With vdW-DF-C09, we obtain for the La1 O6 Sc1 Y2 (010) surface in Cm (thickness t = 5.6 Å) an ionization potential (IP) of 4.09 eV.

With HSEsol, we obtain for the Ag2 Ge1 S3 (010) surface in Cc (thickness t = 6.0 Å) an ionization potential (IP) of 6.47 eV.

With HISS+SOC, we obtain for the Br4 Cs2 Pb1 (100) surface in C2/m (thickness t = 6.2 Å) an ionization potential (IP) of 5.88 eV.

Calculations on a (001) slab of CoPS (cobalt phosphosulphide) in P2_1/c (thickness t = 13.3 Å) with LDA yield an ionization potential (IP) of 5.11 eV.

Calculations on the Cd1 S2 Zn1 (010) surface in Cm (thickness t = 9.8 Å) with PBEsol+D3 yield an ionization potential (IP) of 5.99 eV.

Calculations on the Cd1 Sb1 Tl1 (010) surface in Pnma (thickness t = 7.4 Å) with r2SCAN+SOC yield an ionization potential (IP) of 4.22 eV.

Calculations on the Al2 Se4 Te1 (101) surface in I4/m (thickness t = 9.7 Å) with r2SCAN+D4 yield an ionization potential (IP) of 5.87 eV.

With PBEsol, we obtain for the Be2 Ca1 N2 (100) surface in I4/mcm (thickness t = 5.5 Å) an ionization potential (IP) of 4.80 eV.

With r2SCAN+D3(BJ)-ATM, we obtain for an atomically thin sheet of Hf3 S4 Se1 Te1 in Cm (1 layer thick) an ionization potential (IP) of 5.35 eV.

With HSE06, we obtain for the As3 B1 Ga4 Sb2 (11-20) surface in R3m (thickness t = 4.0 Å) an ionization potential (IP) of 5.52 eV.

Calculations on the (010) surface of AgZnGaTe3 in Cm (10.8 Å film) with PBEsol+D3(BJ) yield an ionization potential (IP) of 5.15 eV.

Calculations on the Ag1 In2 Sb1 Te2 (010) surface in Cmc2_1 (thickness t = 11.8 Å) with r2SCAN+D4 yield an ionization potential (IP) of 4.94 eV.

With HSE06+D3, we obtain for a sheet of ScTeI in Pmmn (3 layers) an ionization potential (IP) of 5.64 eV.

With HSE06, we obtain for N_{P} in a sheet of O8 P2 W1 (1 in every 6 substituted) (remark: doubtful) an ionization potential (IP) of 11.00 eV.

With r2SCAN, we obtain for the Br2 Cl4 Rb2 Zr1 (010) surface in C2/m (thickness t = 3.6 Å) an ionization potential (IP) of 7.14 eV.

With mBEEF, we obtain for the Be1 S5 Zn4 (100) surface in I-4m2 (thickness t = 7.4 Å) an ionization potential (IP) of 6.55 eV.